First-principles data

When a free-standing (100) film of 9 cation layers cut from rock salt (Fm-3m) AlN (bare) is calculated with r2SCAN+rVV10 (remark: not checked against measurements; the k-mesh can miss a band edge), the two-surface average ionization energy (IE) is 4.91 eV, the electron affinity referenced to the mean vacuum level of the two surfaces is 1.11 eV and the computed E<sub>g</sub> (counting any surface states) is 3.8 eV.

We ran rev-vdW-DF2 on Al(dmap)Cl adsorbed on Al/Ni-terminated NiAl(110) (dmap: 1-dimethylamino-2-propoxide) and found that its shortest adsorbate-to-substrate Al–Ni bond distance is 2.31 Å, its minimum Al-Al bond length between adsorbate and surface is 2.86 Å, its shortest adsorbate-to-substrate O–Al bond distance is 1.94 Å, its maximum C–C bond distance in the adsorbate is 1.53 Å, its Al–O bond length in the adsorbate is 1.84 Å and its C–O bond length in the adsorbate is 1.44 Å.